{"formula": "Li₄SrN₂", "sg": "I4₁/amd", "xc": "PET-OMAD-S (machine-learned potential)", "elastic stiffness constant C44 [GPa]": 21.49, "ν_VRH": 0.247, "polycrystalline longitudinal sound velocity [km/s]": 6.417, "polycrystalline transverse sound velocity [km/s]": 3.721, "Debye temperature ΘD from the average sound velocity [K]": 514.4}
{"formula": "BaAu₂GaGe", "sg": "I4̄m2", "case": "under biaxial strain of -2.25% in the (110) plane", "xc": "HSE06", "lowest q = 0 optical phonon frequency ν_opt (minus sign if imaginary) [cm⁻¹]": 54.10}